According to r²SCAN, YMg6Zr in P-6m2 has a mean net atomic charge of Y from Bader analysis of 0.91 e, a mean net atomic charge of Mg from Bader analysis of 0.54 e and a mean net atomic charge of Zr from Bader analysis of -4.08 e.
According to r²SCAN, Au3Sb in Pm-3m has a mean net atomic charge of Au from Bader analysis of -0.20 e and a mean net atomic charge of Sb from Bader analysis of 0.59 e.
According to r2SCAN+rVV10, Pb(IO3)2 in Pbcn has a ΔHf of -0.67 eV per atom. As measured, Pb(IO3)2 (phase not stated) has a formation enthalpy of -118.4 kcal/mol (298 K).
At the r²SCAN level, BaSbF5 in Pbcm shows an occupation n_5p per Ba atom of 6.0, a Ba 5p-band center vs. VBM (occupied states) of -10.11 eV, an occupation n_5s per Sb atom of 1.6, a Sb 5s-band center vs. VBM (occupied states) of -5.04 eV, an occupation n_5p per Sb atom of 1.2 and a Sb 5p-band center vs. VBM (occupied states) of -3.61 eV.
At the r2SCAN+rVV10 level, Cu2SiTe4 in P-42m shows a principal EFG component Vzz at the Cu site of 0.91 ×10²¹ V/m², an asymmetry parameter of the electric field gradient at Cu of 0.51, a modulus of the copper nuclear quadrupole coupling e²Qq/h of 4.83 MHz, a highest ν_NQR(Cu) of 2.52 MHz, a principal EFG component Vzz at the Si site of -0.11 ×10²¹ V/m² and an asymmetry parameter of the electric field gradient at Si of 0.00.
At the r²SCAN level, Y3IrIn3Si2 in P-62m shows an unscreened plasma energy of the conduction electrons of 2.89 eV, a minimum Drude plasma frequency over polarization directions of 2.74 eV, a lowest bulk plasmon energy of 13.99 eV, a total solar absorptance of an opaque surface of 52 %, a fraction of daylight transmitted by a 10-nm-thick film of 22 % and a width of the photon-energy range with hyperbolic dispersion of 0.00 eV.
At the r²SCAN level, Pd8AgBi2 in C2/m shows a 450 nm reflectance of 57 %, a 550 nm reflectance of 59 %, a 633 nm reflectance of 62 % and a 650 nm reflectance of 62 %.
At the r2SCAN+rVV10 level, In2ZrBr6 in P4/mnc shows a hole effective mass in the ab plane of 1.2 mₑ and a hole eff. mass (c direction) of 1.0 mₑ.